Computed values

r²SCAN+D4 run on RaBON (R3̄c, rhombohedral) finished: formation energy = -2.0 eV per atom
r²SCAN+rVV10 run on LiZnScO₃ (lithium zinc scandium oxide) (Pnma, orthorhombic) finished: formation energy = -2.7 eV per atom
r²SCAN+U+rVV10 run on (VO)2(PO4)2·H2O (P-1) finished: formation energy = -2.1 eV per atom
r²SCAN run on ordered MgSn₀.₅Si₀.₅P₂ (I4̄, tetragonal) finished: formation energy = -0.5 eV per atom
r²SCAN run on TiZr₄C₂N₃ (C2/m, monoclinic) finished: formation energy = -1.6 eV per atom
r²SCAN run on BiMg₂VO₆ (bismuth magnesium vanadium oxide) (Cmcm, orthorhombic) finished: formation energy = -2.5 eV per atom
r²SCAN run on TaNb₂N₃ (tantalum niobium nitride) (P6̄2m, hexagonal) finished: formation energy = -1.3 eV per atom
r²SCAN+rVV10 run on MoSnO₄F₂ (P1̄, triclinic), no spin finished: formation energy = -2.2 eV per atom
r²SCAN run on Hf₂TiGe₂ (hafnium titanium germanide) (P4/mbm, tetragonal) finished: formation energy = -0.8 eV per atom
GGA-PBEsol run on SrRh3O6 (P21/m) finished: formation energy = -1.3 eV per atom
r²SCAN run on Pd₆B (palladium boride) (Fddd, orthorhombic) finished: formation energy = -0.2 eV per atom
r²SCAN run on V2Ru (I4/mmm) finished: formation energy = -0.4 eV per atom
r²SCAN run on TaIrSi (F-43m) finished: formation energy = -0.8 eV per atom
r²SCAN run on In₂₀Au₄CuRh₅LiNa (Cm, monoclinic) finished: formation energy = -0.3 eV per atom
r²SCAN+U run on cubic perovskite FeBaO₃ finished: formation energy = -2.2 eV per atom
r²SCAN run on Ta₆Hf₂₀KC₂₄Se₄ (P2/m, monoclinic) finished: formation energy = -1.1 eV per atom
r²SCAN run on Ga₂Zn₂CaBaO₇ (Pc, monoclinic) finished: formation energy = -2.3 eV per atom
HSE run on In₇Ga₁₆ReN₂₄ (indium gallium rhenium nitride) (Pm, monoclinic) finished: formation energy = -0.3 eV per atom
r²SCAN run on intermetallic NaCa₂Mg₈Rh₄ (I4/mmm, tetragonal) finished: formation energy = -0.3 eV per atom
r²SCAN run on Pr5Ga3 (Cm) finished: formation energy = -0.5 eV per atom
HSE run on LaNiO₃ (lanthanum nickel oxide) (P2₁/m, monoclinic) finished: formation energy = -2.3 eV per atom
r²SCAN+rVV10 run on ScNbGe₂ (scandium niobium germanide) (Pmn2₁, orthorhombic) finished: formation energy = -0.7 eV per atom
r²SCAN run on ZnPbTeO₆ (P321, trigonal) finished: formation energy = -1.2 eV per atom
r²SCAN+U run on Li₂FeAlO₄ (lithium iron aluminum oxide) (C222₁, orthorhombic) finished: formation energy = -2.5 eV per atom